DFT results

## AsP in P3m1, bands: hse06, direction: fastest, kelvin: 300, field: 100, length: 50
ensemble Monte Carlo (on r2SCAN's valleys corrected by HSE06) results
remark: with couplings borrowed from higher states
electron mobility along the field by Monte Carlo: 790 cm²/(V s)

## GaP (gallium phosphide) in P6_3mc, bands: hse06, direction: fastest, kelvin: 300, field: 100, length: 50
ensemble Monte Carlo (on r2SCAN's valleys corrected by HSE06) results
electron mobility along the field by Monte Carlo: 430 cm²/(V s)

## CuPt-ordered InAlP2 in R3m, bands: hse06, direction: fastest, kelvin: 300, field: 20, length: 50
ensemble Monte Carlo (on r2SCAN's valleys corrected by HSE06) results
electron mobility along the field by Monte Carlo: 490 cm²/(V s)

## Cd5Li2SiTe8 in I-4m2, bands: hse06, direction: fastest, kelvin: 300, field: 100, length: 50
ensemble Monte Carlo (on r2SCAN's valleys corrected by HSE06) results
electron mobility along the field by Monte Carlo: 330 cm²/(V s)

## 2H-SnS2 in P-3m1, bands: hse06, direction: fastest, kelvin: 300, field: 100, length: 50
ensemble Monte Carlo (on r2SCAN's valleys corrected by HSE06) results
electron mobility along the field by Monte Carlo: 96 cm²/(V s)

## MgAl2Se4 in I-4, bands: hse06, direction: fastest, kelvin: 300, field: 100, length: 50
ensemble Monte Carlo (on r2SCAN's valleys corrected by HSE06) results
electron mobility along the field by Monte Carlo: 230 cm²/(V s)